First-principles data

We ran HSE06 ΔSCF on r2SCAN+rVV10 geometries on a C atom (in C2H6In; bonded to 3 H and In; one of 2 alike) of reacted InMe3 (split into C2H6In (on As) and CH3 (on Ga)) on GaAs(110) (clean surface) (adsorbed at an areal density of 0.74/nm²) (remark: its lab check passed, but had no case like this; other products may be lower) and found that its C 1s XPS binding energy referred to the vacuum level of the surface before adsorption and calibrated to a single measured peak is 288.59 eV.
When a C atom (bonded to 2 C and F, and to Si of the surface) of intact adsorbed hexafluorobutadiene on bare C54-TiSi2(001) (coverage 0.64 per nm²) is calculated with r2SCAN ΔSCF on r2SCAN+rVV10 geometries (remark: its lab check passed, but had no case like this; the thin slab distorts; the surface is metastable, as it has a lower form; at best metastable, as a reacted form is lower), the C 1s core-level binding energy relative to E_F (calibrated against one experimental peak) is 286.09 eV.